Computed values

| Formula | Space group | System | Method | Remark | Result |
|---|---|---|---|---|---|
| BaPbHf2O6 | I4mm | - | DFT (LDA) | - | hole effective mass (harmonic mean over directions) 1.038 m₀ |
| ZnHgPI | Pmm2 | +1% (001) biaxial strain | DFT-PBEsol | - | hole effective mass (harmonic mean over directions) 0.387 m₀; elastic strain energy 1.266 meV per atom; average in-plane normal stress (+ tensile, − compressive) 0.746 GPa |
| B6N5As | R32 | pressurized to 3 GPa | DFT (LDA) | - | hole effective mass (harmonic mean over directions) 0.469 m₀ |
| LiNa5F6 | C2/m | ε = -1.5% along [100], all other strain components zero | DFT-PBEsol | - | hole effective mass (harmonic mean over directions) 2.507 m₀; elastic strain energy 0.845 meV per atom; applied uniaxial stress (σ > 0 for tension) -1.552 GPa |
| KMgLaWO6 | F-43m | - | DFT-PBE | doubtful | hole effective mass (harmonic mean over directions) 1.544 m₀ |
| ordered MoSe1.75Te0.25 | Pm | - | DFT (LDA) | - | hole effective mass (harmonic mean over directions) 1.010 m₀ |
| GeSe | - | 2D form | DFT-PBEsol | - | hole effective mass (harmonic mean over directions) 1.794 m₀ |
| Al2PbCeO6 | R32 | -3.6% equibiaxial strain in (0001), other strain components zero | DFT-PBE | doubtful: the gap is so narrow that the bands may be inverted | hole effective mass (harmonic mean over directions) 1.536 m₀ |